Calculated properties

Compound & System & Method & Remark & Band-filling shift of the absorption edge for as many electrons in the rigid bands of the dopant-free host [eV] & Optical effective mass of the undoped host in the rigid-band approximation at the same electron concentration [m_e] & ħω_p (unscreened, undoped host in the RBA, equal electron density) [eV] \\
\hline
Pmc21 MgZnO$_2$ doped with 1.3×10^21 cm^-3 Mo on Mg sites (6.25% substitution) & ordered alloy, periodic array of neutral dopants, at the undoped r2SCAN lattice, site symmetry 1, no spin-orbit coupling & HSE06 on r2SCAN geometries & this method missed its lab check; another form is close in energy, and other methods may prefer it & 1.117 & 0.488 & 1.93 \\
InN (P63mc) with C on 1.39% of the In sites (4.5×10²⁰ cm⁻³) & periodic array of neutral dopants, at the undoped r2SCAN lattice, site symmetry m, no spin-orbit coupling & LAK on r2SCAN geometries & the same calculation in HSE06 missed its lab check & 1.280 & 0.325 & 1.37 \\